| Compound | Space group | Theory | avg. NN distance at the Si site (6 neighbors) [Å] |
|---|---|---|---|
| PdSiS<sub>4</sub> | P2/m, No. 10 | rev-vdW-DF2 | 2.323 |
| HfSi<sub>3</sub>O<sub>8</sub> | C2/m, No. 12 | r2SCAN meta-GGA | 1.809 |
| Ti<sub>2</sub>SiMoC<sub>4</sub> | C2/m, No. 12 | r2SCAN meta-GGA | 2.061 |
| ZrSi2GeO8 | Cm | r2SCAN meta-GGA | 1.832 |
| Zr<sub>2</sub>Ti<sub>2</sub>Si<sub>3</sub> | C2/m, No. 12 | r2SCAN meta-GGA | 2.611 |